Calculated properties

With DFT-r2SCAN, we obtain for a substitutional tungsten impurity at the boron site in cubic boron arsenide in F-43m (charge -1, W relaxed off the site, like an interstitial beside a vacancy) (remark: rough, as its electronic state depends on the k-points) an off-centre shift of tungsten relative to the lattice site of 2.00 Å.
Calculations on a substitutional tungsten impurity at the hafnium site in monoclinic hafnium oxide in P21/c (charge +2) with DFT-r2SCAN yield an off-centre shift of tungsten relative to the lattice site of 0.03 Å.
With DFT-r2SCAN, we obtain for W on B's site in zinc-blende BP in F-43m (charge -1) an off-centre shift of tungsten relative to the lattice site of 0.00 Å.